First-principles data

formula & system & functional & remark & initial-state O 1s binding-energy shift (relative to its element's mean in the defect-free film) [eV] & initial-state O 1s binding-energy shift (relative to the same atom without the defect) [eV] \\
\hline
amorphous InGaZnO$_{4}$ generated with a cooling rate of 270 K/ps & O atom (bonded to 2 Ga and 1 Zn; 2.82 Å from the defect) at interstitial H (charge -1; as H on metal; nearest metals Ga at 1.7 Å, In at 2.0 Å, In at 2.7 Å, Ga at 3.1 Å and Ga at 3.1 Å) & DFT-r2SCAN & not checked against measurements; a learned potential made the glass; usually not the lowest form at this charge; without the cell's charged background, about 0.2 eV higher per unit of positive charge; with the core hole its sign may differ & 0.10 & 0.03 \\